First-principles data

Calculations on the gas-phase reaction TiH(OMe)3 → Ti(OMe)2 + MeOH with ωB97M-V//PBE0-D3(BJ) (remark: not checked against measurements; the saddle lies below the separated products; the program warned about an electronic state; the products need a change of spin) yield an activation enthalpy at 298 K (one step) of 230.3 kJ/mol, a Gibbs energy of activation at 298 K and 1 bar (one step) of 225 kJ/mol, a Gibbs energy of activation at 500 K and 1 bar (one step) of 221 kJ/mol and a Gibbs energy of activation at 700 K and 1 bar (one step) of 218 kJ/mol.
With r2SCAN+rVV10, we obtain for brookite TiO2 with 7 Ti replaced by Sn in a cell of 8 formula units (single SQS, zero stress, space group P1) (remark: not checked against measurements; the brookite cell's phonons weren't tested) a shortest lattice constant of 5.434 Å, a middle lattice constant of 5.688 Å, a longest lattice constant of 9.573 Å, a volume per formula unit of 36.98 Å³ and a largest displacement from an ideal site of 0.14 Å.